{"compound": "ZrS2", "space_group": "Pca21", "system": "+1.5% uniaxial deformation along [100]", "method": "PBEsol", "calculated lowest direct band-gap energy E_dir [eV]": 1.055}
{"compound": "C", "space_group": "Ia-3", "method": "PBE0@PBE", "calculated lowest direct band-gap energy E_dir [eV]": 4.207, "measured": "C (diamond, Fd-3m): smallest direct gap 7.3 eV (298 K)"}
{"compound": "Pb2ZrTiO6", "space_group": "I4mm", "system": "-2.4% biaxial strain in the (001) plane", "method": "PBEsol", "calculated lowest direct band-gap energy E_dir [eV]": 2.738}
{"compound": "Ge2STe", "space_group": "Pm", "system": "+1.6% biaxial strain parallel to (001), zero out-of-plane strain", "method": "HSE06", "calculated lowest direct band-gap energy E_dir [eV]": 0.583}
{"compound": "Ga4N3Cl3", "system": "isolated sheet, uniaxial Δa/a_0 = +1%, with a the shortest lattice vector", "method": "HSE06@PBE", "calculated lowest direct band-gap energy E_dir [eV]": 3.872}
{"compound": "Cu2SnO3", "space_group": "Cc", "method": "PBE", "calculated lowest direct band-gap energy E_dir [eV]": 0.351}
{"compound": "HfZrO4", "space_group": "Pmmn", "method": "r2SCAN", "calculated lowest direct band-gap energy E_dir [eV]": 4.813}
{"compound": "Sn2SSe3", "space_group": "P-3m1", "system": "-1.5% biaxial strain in the (0001) plane", "method": "LDA", "calculated lowest direct band-gap energy E_dir [eV]": 0.727}